{"compound": "cubic AlRu", "space_group": "Pm-3m, No. 221", "system": "random distribution of W on the Al sublattice, 2.8 per 100 lattice sites, or 6% of the Al sites", "method": "DFT-PBEsol", "shortest distance from W to the nearest W [Å]": 3.11, "shortest distance from W to the nearest Al [Å]": 2.91, "shortest distance from W to the nearest Ru [Å]": 2.53, "shortest distance from Al to the nearest Al [Å]": 2.93, "shortest distance from Al to the nearest Ru [Å]": 2.55, "shortest distance from Ru to the nearest Ru [Å]": 2.95}